DFT results

Within RPBE//rev-vdW-DF2, the step in which adsorbed CHCHCCHO and adsorbed O react to give adsorbed CHCHCCO and adsorbed OH on Ir(111) (remark: not checked against measurements) is found to have a ΔE of reaction with adsorbates at infinite separation of -0.03 eV.
dissociation of adsorbed Al(CH<sub>3</sub>)F into Al(CH<sub>3</sub>)* and F* on Al-terminated Al<sub>3</sub>Ta(110) was studied in r²SCAN+rVV10//rev-vdW-DF2 (remark: this method puts whole depositions too far uphill), where its ΔE of reaction with adsorbates at infinite separation equals 0.76 eV.
Within r²SCAN+rVV10, the reaction O-H* + MoF6 → O-MoF5* + HF on Cu2O(100) with 5.6 bridging OH per nm² (a model of copper's native oxide) (1.43 nm² cell) (remark: not checked against measurements; a structure isn't fully relaxed) is found to have a ΔE, separated reactants → separated products of -1.45 eV and a desorption energy of the gaseous by-product of 0.74 eV.
Within optB88-vdW//rev-vdW-DF2, the reaction cyclo[CH(O)CH2CHCHCHCH2CH2CH]* + O* → cyclo[CH(O)CH2CHCHCHCHCH2CH]* + OH* on Cu(111) (remark: not checked against measurements) is found to have a ΔE of reaction with adsorbates at infinite separation of -0.42 eV.
Within r²SCAN+rVV10, the reaction [C5H14NSi]* + Hf(OiPr)4 → OiPr* + [C5H14NSi]Hf(OiPr)3* (Hf(OiPr)4 = tetraisopropoxohafnium) at a full inhibitor layer of (dimethylamino)trimethylsilane (bound by SiMe3(NMe2) → SiC5H14N* + ½ H2; 1.9 per nm²) on bare Ru(0001) slab (supercell area of 1.57 nm²) (remark: not checked against measurements) is found to have an E(adsorbed products) − E(separated reactants) of 0.25 eV.
SiH<sub>2</sub>N(CH<sub>3</sub>)<sub>2</sub>* → N(CH<sub>3</sub>)<sub>2</sub>* + SiH<sub>2</sub>* on Si-terminated PtSi(011) (b < a < c) was studied in optB88-vdW//rev-vdW-DF2 (remark: not checked against measurements), where its ΔE of reaction with adsorbates at infinite separation equals 0.14 eV.
Within rev-vdW-DF2, *SiCl<sub>3</sub>N(C(CH<sub>3</sub>)(NCH<sub>3</sub>))(CH<sub>3</sub>) dissociation to *SiCl<sub>2</sub>N(C(CH<sub>3</sub>)(NCH<sub>3</sub>))(CH<sub>3</sub>) + *Cl on the Si termination of RhSi(011) (MnP-type cell with b < a < c) (remark: not checked against measurements; a lower, chelated state may have been missed) is found to have a ΔE of reaction with adsorbates at infinite separation of -1.75 eV.
Within rev-vdW-DF2//r²SCAN+rVV10, the reaction C2H4(g) → C2H4* (addition to dangling bonds; one C atom bonds to the bare site) at a bare Si atom on 4H-SiC(11-20) that is otherwise covered with H (adjacent C-H group, surface supercell of 1.07 nm²) (remark: not checked against measurements) is found to have an E<sub>rxn</sub> (product vs. separated reactants) of -0.85 eV.